Stillinger-Weber (force field) predicts that Cd3HgTe3S in Cm has a bulk modulus B of 46 GPa.

HSE06@PBE predicts that the (11-20) facet of thallium arsenic selenide (Tl3AsSe3) in R3m (film 4.9 angstroms in thickness) has a calculated smallest valence-to-conduction band gap at the same k-point of 2.400 eV. In experiments on bulk Tl3AsSe3 (R3m), the band gap is 1.3 eV.

DFT (LDA) gives the (010) facet of PZT 50/50 (Pb2ZrTiO6) in Amm2 (film 4.0 angstroms in thickness) a calculated E_g of 1.1 eV.

DFT (LDA) gives BaAg2TiSe4(001) in I222 (film 4.2 angstroms in thickness) an ionization energy of 5.7 eV.

SCAN gives B27-titanium monoboride an electronic DOS in a window of about ±0.2 eV centered on the Fermi energy of 0.453 states/eV per atom.

DFT (LDA) predicts that the (11-20) surface of NiAs-type CrSb in P63/mmc (7.9 Å film) has a net magnetization of 1.5 Bohr magnetons per atom.

DFT-r2SCAN gives Pd3PtTe4(10-10) in P-3m1 (film 3.6 angstroms in thickness) a WF of 4.8 eV.

DFT-r2SCAN gives the Si_Ta⁰ defect in TaSi5C6 in P3m1 (48-atom simulation cell, with respect to the elemental phases) an energy of formation of -0.4 eV.